Calculated properties

[LAK on r2SCAN geometries] amorphous InGaZnO4 generated with a cooling rate of 270 K/ps, O atom (bonded to 2 In and 2 Zn; 3.23 Å from the defect) at an O vacancy (charge 0; the missing O was bonded to 1 Ga and 2 Zn; nearest metals Ga at 1.5 Å, Zn at 1.7 Å, Zn at 1.9 Å, Ga at 2.7 Å and Ga at 2.7 Å) (remark: such values missed their lab check; a learned potential made the glass; includes a lasting rearrangement of the glass): C_Q (e²qQ/h) of ¹⁷O = 2.81 MHz